Simulation summary

According to r2SCAN+rVV10, the holmium platinum iodide Ho7PtI12 in R-3 has a Pugh's ratio B/G of 1.54, a longitudinal sound velocity of 2.66 km s⁻¹, a shear sound velocity of 1.57 km s⁻¹, an average speed of sound of 1.74 km s⁻¹, a T_Debye of 157 K and a minimum lattice thermal conductivity κ_min of 0.30 W/(m K).
According to r2SCAN+rVV10, Cl6GeTl4 in Cc has a number of electrons in occupied 6s states per Tl atom of 1.9, an occupied Tl 6s band center relative to the valence band maximum of -3.25 eV, a number of electrons in occupied 6p states per Tl atom of 0.8, a number of electrons in occupied 4s states per Ge atom of 1.8, an occupied Ge 4s band center relative to the valence band maximum of -5.52 eV and a number of electrons in occupied 4p states per Ge atom of 1.7.
At the DFT-r2SCAN level, Nb5Ga4 intermetallic in P63/mcm shows a mean Nb Bader volume of 16.0 Å3 and a mean Ga Bader volume of 17.3 Å3.
At the DFT-r2SCAN level, the strontium chromium sulfide SrCr5S8 in Cm shows an average Sr Bader charge of 1.56 e, an average Cr Bader charge of 1.37 e and an average S Bader charge of -1.05 e.
At the r2SCAN+U level, the strontium iron oxide Sr10Fe10O29 in Pmmm shows a saturation magnetization of 0.14 T and a spin polarization at the Fermi level of 56 %.
At the r2SCAN+rVV10 level, the silver zirconium bromide AgZrBr6 in C2/m shows an average electron effective mass of 2.60 m₀.
At the DFT-r2SCAN level, Na3Bi2ScO6 in C2/m shows a closest Sc–O contact distance of 2.16 Å, a closest Bi–O contact distance of 2.38 Å and a closest Na–O contact distance of 2.41 Å.
At the r2SCAN shifted to the HSE06 gap+SOC level, the rhenium aluminum silicide ReAlSi in P4/nmm shows an ordinary index n_o at 589 nm (E ⊥ c) of 4.24 and an index of refraction along c at a wavelength of 589 nm of 4.72.
According to r2SCAN+rVV10, the sodium cerium actinium sulfide Na2CeAcS4 in P2/m has an energy separation to the next valence band of the same spin of 1.91 eV and an absolute energy difference between the majority- and minority-spin VBMs of 1.95 eV.
At the DFT-r2SCAN level, the nickel chromium selenide Ni2CrSe4 in P-1 shows an electric field gradient V_zz at Ni of 3.97 ×10²¹ V/m², a η_Q(Ni) of 0.13, a modulus of the nickel nuclear quadrupole coupling e²Qq/h of 15.5 MHz, a highest ν_NQR(Ni) of 7.80 MHz, an electric field gradient V_zz at Cr of -0.96 ×10²¹ V/m² and a η_Q(Cr) of 0.48.
According to DFT-r2SCAN, SrRuIn4 intermetallic in Pmma has a closest Ru–In contact distance of 2.61 Å and a closest Sr–Ru contact distance of 3.26 Å.
At the r2SCAN+U level, F9O3V4 in P1 shows an energy above the ground-state hull of 2 meV/atom and a crystallographic density D_x of 3.51 g/cm3.
At the DFT-r2SCAN level, CuAgAuZn intermetallic in I-4m2 shows an average Cu Bader charge of 0.21 e, an average Ag Bader charge of -0.05 e, an average Au Bader charge of -0.66 e and an average Zn Bader charge of 0.51 e.
According to r2SCAN+rVV10, Ce2PuI6 in C2/m has a Ce magnetic moment of 1.49 Bohr magnetons and a Pu magnetic moment of 5.46 Bohr magnetons.
According to DFT-r2SCAN, TaNbNi14 intermetallic in P4/mmm has a calculated energy gap including spin-orbit interaction of 0.00 eV.
According to DFT-r2SCAN, Fe2TaIn intermetallic in Fm-3m has a shear modulus of 89.5 GPa, an elastic modulus (E) of 225 GPa, a Poisson coefficient of 0.25, a crystallographic density D_x of 11.3 g/cm3, a bulk modulus under hydrostatic loading of 152 GPa and a universal anisotropy factor A_U of 0.38.
At the r2SCAN+rVV10 level, the cesium bismuth telluride CsBi4Te6 in C2/m shows an E_f of -0.4 eV per atom.
At the DFT-HSE06 level, the lithium yttrium platinum oxide LiY2PtO6 in P21/c shows a calculated VBM–CBM gap of 1.1 eV.
At the r2SCAN+rVV10 level, the yttrium selenide Y3Se4 in C2/m shows a density of states at the Fermi level of 0.27 per eV per atom.
According to DFT-r2SCAN, Y8NiZn2 intermetallic in C2/m (remark: metallic, and in good metals electrons carry most of the heat) has a Pugh's ratio B/G of 2.45, a longitudinal sound velocity of 3.94 km s⁻¹, a shear sound velocity of 2.03 km s⁻¹, an average speed of sound of 2.27 km s⁻¹, a T_Debye of 226 K and a minimum lattice thermal conductivity κ_min of 0.50 W/(m K).
According to DFT-r2SCAN, the yttrium manganese silicide YMnSi2 in Cmcm has a magnetization M of 0.0 μB/atom.
According to DFT-r2SCAN, the calcium ruthenium tin boride CaRu2Sn2B in P4/mmm has a modulus of the boron nuclear quadrupole coupling e²Qq/h of 1.98 MHz and a highest ν_NQR(B) of 0.988 MHz.
According to DFT-r2SCAN, YIrBi intermetallic in P-62m has an interband contribution to ε_2 at 0.5 eV of 60, an interband contribution to ε_2 at 0.75 eV of 21, an interband contribution to ε_2 at 1 eV of 15, an interband contribution to ε_2 at 1.25 eV of 19, an interband contribution to ε_2 at 1.5 eV of 23 and an interband contribution to ε_2 at 2 eV of 13.
At the DFT-r2SCAN level, the cesium potassium thallium fluoride Cs2KTlF6 in Fm-3m shows an average Cs Bader charge of 0.93 e, an average K Bader charge of 0.89 e, an average Tl Bader charge of 1.90 e and an average F Bader charge of -0.77 e.
According to r2SCAN+rVV10, the francium neptunium oxide Fr5NpO6 in C2/m has an energy above the ground-state hull of 0.0 meV/atom, a crystallographic density D_x of 8.19 g/cm3 and a DFT+SOC formation energy of -2.185 eV per atom.
According to DFT-HSE06, AlH2P3O10·2H2O in P2/c has a calculated E_g^dir of 7.78 eV and a calculated energy gap including spin-orbit interaction of 7.78 eV.
According to DFT-r2SCAN, Ca2Pt in Fm-3m has a number of electrons in occupied 5d states per Pt atom of 9.6 and a platinum 5d band centre (filled states only, Fermi level at zero) of -3.09 eV.
According to r2SCAN+rVV10, the thallium calcium indium iodide Tl3CaIn3I8 in R-3m has a volume per atom of 44 A^3/atom.
At the DFT-r2SCAN level, Nb2Au3 in I4/mmm shows an electric field gradient V_zz at Nb of 5.03 ×10²¹ V/m², a η_Q(Nb) of 0.00, a modulus of the niobium nuclear quadrupole coupling e²Qq/h of 38.9 MHz and a highest ν_NQR(Nb) of 6.48 MHz.
According to r2SCAN+U shifted to the HSE06 gap, the manganese tin fluoride MnSnF6 in P312 has an E_onset (direct absorption, α = 1/μm) of 4.75 eV, a calculated absorption onset relative to the band gap of 0.54 eV, an E_onset (direct absorption, α = 10/μm) of 5.66 eV, a linear absorption coefficient (direct transitions, 589 nm) of 0.00 per μm and an ideal solar cell efficiency for a 0.5 μm thick absorber with direct absorption only of 0.0 %.
According to r2SCAN+U, F3Fe2O in Amm2 has a Pugh's ratio B/G of 2.86, a longitudinal sound velocity of 6.67 km s⁻¹, a shear sound velocity of 3.26 km s⁻¹, an average speed of sound of 3.66 km s⁻¹, a T_Debye of 482 K and a minimum lattice thermal conductivity κ_min of 1.4 W/(m K).
According to DFT-r2SCAN, Mg2Pd4GaSn intermetallic in R-3m has an interband contribution to ε_2 at 3 eV of 6.2 and an interband contribution to ε_2 at 5 eV of 6.5.